Computed values

Formula  Space group  System  Theory  Result
beta-Al₂TiO₅  Cmcm, orthorhombic  ruthenium on the titanium site, on 1 of 6 sublattice sites  PBEsol  net magnetic moment of the simulation cell (spin only) 2 μB; largest single-site spin moment (m_max) 1.147 μB
Sr₅AgO₆(010) surface  C2/m, monoclinic  film 10.5 angstroms in thickness  HSE06  calculated band gap 0.00 eV
Hf₂CoSn  P2₁/m, monoclinic  -  PBEsol+DMFT  largest long-lived d-shell local moment in the paramagnetic state 0.094 μB; largest instantaneous d-electron local moment 1.439 μB; quasi-particle mass in units of the bare band mass 1.084
In₂AlAs₂Sb(010) surface  Cm, monoclinic  film 10.8 angstroms in thickness  optB86b-vdW  ionisation energy 4.97 eV
Co3Ni  R-3m  (11-20) surface, 3.7 Å film  HSE03  calculated band gap 0.00 eV
BaCuAs(001) surface  P2₁3, cubic  film 13.2 angstroms in thickness  AM05  calculated band gap 0.82 eV
Zr5Al2Sb  Fmmm  Bi substituting for Sb, 1 in 4  PBEsol  substitution energy 0.85 eV
TlCoBiCl6  P312  (11-20) surface, 6.7 Å film  PBEsol  largest single-site spin moment (m_max) 2.360 μB